Calculated properties

Q: What does DFT (r2SCAN) give for an O vacancy holding one H (charge 0; as H on metal; the missing O was bonded to 2 In and 1 Ga; nearest metals Ga at 1.6 Å, In at 1.7 Å, Ga at 3.3 Å, In at 3.4 Å and Zn at 3.5 Å) in amorphous In-Ga-Zn-O (In:Ga:Zn = 2:1:2) (remark: not checked against measurements; a learned potential made the glass; it may ionize in a larger cell; this form is never the stable one in HSE06)?
A: The square root of the second central moment of the full EPR spectrum due to In, Ga and H hyperfine interactions is 633.4 mT, the rms width of the whole ESR spectrum from In, Ga and H hyperfine coupling with the dominant nucleus omitted is 14.3 mT and the spin delocalization (participation ratio, fraction of the ~160-atom cell) is 0.031.

Task: estimate the r2SCAN ΔSCF on r2SCAN+rVV10 geometries result for an O atom (bonded to S) of intact adsorbed MeSO3H on amorphous Al2O3 with a surface OH density of 7.2 nm⁻² (areal coverage of 0.90 per square nanometer) (remark: not checked against measurements; one small patch, and a learned potential made the glass; the surface is metastable, as it has a lower form; at best metastable, as a reacted form is lower).
Answer: core-level O 1s binding-energy shift (relative to O bonded to S in gaseous MeSO3H, 1.43 Å from its heavy neighbour) -0.78 eV, initial-state part of the O 1s shift (relative to O bonded to S in gaseous MeSO3H, 1.43 Å from its heavy neighbour) 0.11 eV and final-state (screening) part of the O 1s shift (relative to O bonded to S in gaseous MeSO3H, 1.43 Å from its heavy neighbour) -0.89 eV

Task: estimate the DFT (r2SCAN) result for Fe migration by the vacancy mechanism in RuTi (space group Pm-3m) (on Ti's site, paired with a vacancy of Ti, rich limits set by the pure elements or spontaneous vacancies, ignoring other compounds) (remark: this method missed its lab check; an upper bound; diffusion in real samples may be far faster).
Answer: diffusion activation energy at the equilibrium vacancy concentration under Ru-rich conditions 4.95 eV and diffusion activation energy at the equilibrium vacancy concentration under Ti-rich conditions 6.64 eV

Q: What does r2SCAN+rVV10 give for polar orthorhombic (Pca21) Hf0.5Zr0.5O2 with Tb on 18.8% of the cation sites and compensating vacancies on 4.69% of the O sites (fully relaxed Hf13Zr13Tb6O61 supercell, one special quasi-random structure) (remark: the polar phase is strongly distorted; a more distorted form of the stress-free polar phase is lower)?
A: The Tb effective coordination number is 6.7, the d_mean(Tb), bond length is 2.304 Å, the Hf effective coordination number is 6.5, the d_mean(Hf), bond length is 2.124 Å, the Zr effective coordination number is 6.3 and the d_mean(Zr), bond length is 2.136 Å.

Q: What does r2SCAN+rVV10 give for one He atom in amorphous-phase Hf2Si2O5N2 (at one cell's bottleneck, in a ring of 2 Hf, 2 Si, 2 N and 2 O atoms, centred 1.84 Å from the nearest atom of the undisturbed glass, closest contact He to O 2.06 Å) (remark: not checked against measurements; a learned potential made the glass)?
A: The activation energy for permeation, from the gas phase to the top of the easiest path through the glass is 1.64 eV and the ZPE correction to the permeation barrier is 0.09 eV.

Task: estimate the r2SCAN+rVV10//rev-vdW-DF2 result for NH2NH on Ru(0001) with 2.9 TMM nm⁻² preadsorbed (1.02 nm² cell, tmm: trimethylenemethane) (remark: the same calculation in rev-vdW-DF2 missed its lab check on clean surfaces).
Answer: E_f (vs. NH3(g), H2(g)) 1.03 eV and ΔE_ads relative to the clean surface (positive = weaker adsorption) 0.98 eV

Q: What does hybrid DFT (HSE06) give for the (C_i–Ti_Si) defect complex in 4H-SiC (ground-state structure at each charge state q) (remark: not checked against measurements)?
A: The lowest eigenvalue of the elastic dipole tensor in charge state +2, with the Fermi level at the VBM (positive for lattice expansion) is 1.1 eV, the P2 (principal elastic dipole components ordered P1 ≤ P2 ≤ P3, positive = expansive), q = +2, EF = E_VBM is 27.6 eV and the most positive principal value of the elastic dipole tensor for charge state +2, Fermi level pinned at the VBM (positive for an expansive defect) is 33.9 eV.

Task: estimate the optB86b-vdW on r2SCAN geometries result for Rh migration by the vacancy mechanism in IrAl (space group Pm-3m) (on Al's site, paired with a vacancy of Al) (remark: not checked against measurements; may not be converged with the cell's size).
Answer: binding energy of the solute–vacancy pair (positive values mean binding) -0.20 eV

Task: estimate the rev-vdW-DF2 result for CH2NCHCH adspecies on the Al termination of Ni2Al3(10-11).
Answer: d_min(C–Al), adsorbate C to surface Al 2.09 Å, d_min(N–Al), adsorbate N to surface Al 1.91 Å, intramolecular C–H bond length of the adsorbed species 1.10 Å, length of the C–C bond in the adsorbed state 1.44 Å and length of the longest C-N bond within the adsorbed species 1.47 Å

Task: estimate the PBE0-D4//rev-vdW-DF2 result for gaseous PtCCl2O in the saturated vapor over solid Pt2(CO)2Cl4 (molecular crystal, SG P42/m, 2 f.u./primitive cell) (remark: the same calculation in rev-vdW-DF2 missed its lab check on differences between like compounds; melting and decomposition are ignored; this method overstates metal-organics' vapor pressures, on average over tenfold).
Answer: yi at T_sat(1 Torr) 1.5e-16

Task: estimate the hybrid DFT (HSE06) result for oxygen-vacancy–nitrogen complex near the interface of an amorphous Al2O3 film on amorphous InGaZnO4 (at a depth of 1.5 Å in amorphous InGaZnO4 from interface 1) (remark: one site in one model; a nearby site is lower; a lower state of another sort isn't counted; a lower structure may be missing; the passivant doesn't stay bonded at the defect; includes a wider rearrangement of the stack; its depth differs with its charge; not checked against measurements).
Answer: energy of reaction for passivation, atoms referenced to N2 molecules, Fermi energy at midgap of a-InGaZnO4 (negative = exothermic) 0.64 eV and passivation reaction energy at the midgap Fermi level of amorphous InGaZnO4, NH3 consumed and 3/2 H2 formed (negative if exothermic) 1.76 eV

Q: What does DFT (PBEsol) give for the band of the C-C stretch of CH bonded to two C and Ru (mixed with the bend of CH bonded to two C and Ru; 3 modes per cell) at the reacting site before the step O-H* + O-Ru(EtCp)* → (O)2Ru* + EtCpH (earlier: Ru(EtCp)(dmpd) binds at O-H and loses dmpd as Hdmpd; dmpd = 2,4-dimethylpentadienyl) on amorphous SiO2 with 4.1 OH per nm² (1.5 nm² cell) (remark: not checked against measurements; one small patch, and a learned potential made the glass; rough, from few k-points)?
A: The per-cell infrared absorption intensity summed over x and y in the surface plane is 7.7 km/mol.

Task: estimate the PBEsol on HSE06 geometries result for Se on As's site next to a vacancy of Ga in zinc-blende GaAs (space group F-43m) (charge 0, spin 1, about Cs symmetry, nucleus: As with 4 Ga at 2.45 to 2.47 Å, 4.08 Å from the atom with the most spin, mean of 2 alike) (remark: the ground state is unsure).
Answer: CQ(⁷⁵As) 9.37 MHz and local spin population from Voronoi analysis 0.045 electrons

Task: estimate the CCSD(T) with measured sublimation enthalpies result for the reaction Ir(C2H4)2Cp(g) + 9/4 H2O(g) → Ir(s) + 7/8 CpH(g) + 7/4 C2H4(g) + 9/8 CO2(g) + 21/8 H2(g).
Answer: reaction enthalpy at 298 K 1.09 eV

Task: estimate the HSE06 on r2SCAN geometries result for a Ga atom (bonded to 5 O at 1.87 to 1.99 Å) in amorphous In-Ga-Zn-O (In:Ga:Zn = 3:2:1) (undefected host, quenched structure no. 8) (remark: such values missed their lab check; a learned potential made the glass).
Answer: nuclear quadrupole coupling constant C_Q of ⁷¹Ga -14.3 MHz

Task: estimate the hybrid DFT (HSE06) result for Sc on Hf's site next to Ti on Hf's site in monoclinic HfO2 (space group P21/c) (charge 0, spin 1/2, about C1 symmetry, nucleus: O with 3 Hf at 2.03 to 2.16 Å, 2.85 Å from the atom with the most spin) (remark: a lower, rearranged state exists).
Answer: smallest-magnitude principal value of the ¹⁷O hyperfine tensor 0.61 MHz, oxygen-17 hyperfine interaction tensor eigenvalue with the middle absolute value 0.98 MHz, oxygen-17 hyperfine interaction tensor eigenvalue farthest from zero -18.3 MHz and core contribution to the ¹⁷O Fermi contact term 5.29 MHz

Task: estimate the DD-PBE0 on HSE06 geometries result for the (Hf_Al–Ge_Al) defect complex in w-AlN (charge +1, spin 1/2, about C1 symmetry, nucleus: Al with 4 N at 1.88 to 1.89 Å, 3.16 Å from the atom with the most spin) (remark: this charge is never the stable one).
Answer: ²⁷Al quadrupolar coupling constant 2.02 MHz and local spin population from Voronoi analysis 0.012 electrons

Q: What does r2SCAN+rVV10 give for the ligand transfer F* + HBr → Br* + HF, which hands Br to a top Al atom (originally bonded to 5 F) on surface site with coordination number 5 on α-AlF3(01-12) (simulation cell with a 1.92 nm² cross-section parallel to the surface) (remark: not checked against measurements; the ligand ends on another atom)?
A: The energy of reaction between the separated reactants and the separated products is 0.38 eV.

Task: estimate the HSE06 on r2SCAN geometries result for a Ga atom (bonded to 5 O; 2.95 Å from the defect) at an O vacancy with one H 4.0 Å away (charge -1; as H on metal; the missing O was bonded to 2 Ga and 2 Zn; the metals nearest to the vacant site are Ga at 1.3 Å, Zn at 1.8 Å, Zn at 2.1 Å, Zn at 3.2 Å and Zn at 3.4 Å) in a-GaZnO (Ga:Zn = 1:1) (remark: such values missed their lab check; a learned potential made the glass; metals trap two of the electrons).
Answer: nuclear quadrupole coupling constant C_Q of ⁷¹Ga 21.8 MHz

Task: estimate the rev-vdW-DF2 result for an ordered monolayer of the amine C10H6F17N (R-NH2 → RNH2*, R = 1H,1H,2H,2H-perfluorodecyl) on bare CoSi2(111), ending in a Si-Co-Si trilayer (2.34 molecules per nm², 2 per cell) (remark: this kind of calculation missed its lab check; such changes were mostly too negative).
Answer: ΔWF upon coating -1.49 eV

Q: What does ωB97M-V/SMD//B3LYP-D4 give for the aqueous cleavage of the Hf-O bond of Hf(OH)3-OHf(OH)3 (a cluster model of HfO2) by HF (2 further explicit waters, etchant at 1 mol/L, a path on which the metal first binds the new group) (remark: this method missed its lab check; includes the metal's uptake of water; the metal may hold too few waters; forms with a further bridge, which can be much lower, were left out)?
A: The free energy of the pre-reaction complex with respect to the isolated reactants at 25 °C is -53.8 kJ/mol, the G_rel of the Hf–F bond-forming, H-transfer transition state TS1 (25 °C, zero at separated reactants) is -38.9 kJ/mol, the Gibbs free energy change from the separated reactants to the bond-intact intermediate bearing a new non-water ligand on the metal center at 25 °C is -125.3 kJ/mol, the Gibbs energy at 25 °C of the second transition state, where the hafnium–oxygen bond breaks, referenced to infinitely separated reactants is -71.6 kJ/mol and the Gibbs free energy change from the separated reactants to the product complex at 25 °C is -73.9 kJ/mol.

Task: estimate the DFT (r2SCAN) result for interstitial H at a vacancy Frank partial dislocation in Si (space group Fd-3m) (Burgers vector 1/3⟨111⟩, line along ⟨110⟩, fault plane (111), core structure: 5/7 ring, with every atom fourfold, one defect per 15.4 Å of line).
Answer: nearest-neighbor distance of H in bulk, q = +1 1.59 Å and Löwdin partial charge of H in the bulk for the +1 charge state -0.11 e

Task: estimate the r2SCAN on r2SCAN+rVV10 geometries result for a surface Ta atom (bonded to 5 N, and to O of the adsorbate; 0.6 Å below the adsorbate-free surface's top heavy atom; one of 3 alike) beside intact adsorbed Si(OEt)4 on clean, distorted cubic TaN(100) surface (areal coverage of 0.65 per square nanometer) (remark: the thin slab distorts; the surface is metastable, as it has a lower form).
Answer: Bader effective charge of tantalum in the ground state 1.86 e, Ta Bader charge (core-hole state, incl. hole charge) 1.36 e and highest minus lowest initial-state Ta 4f7/2 core-level shift (CLS) among like atoms 0.06 eV

Q: What does HISS give for O_F in cubic CaF2 (spin magnetic moments of 0 and 1 μB in charge states +1 and 0, respectively)?
A: The total mass-weighted distortion ΔQ (+1/0) is 5.80 amu^½ Å and the max. atomic displacement, +1/0 is 0.99 Å.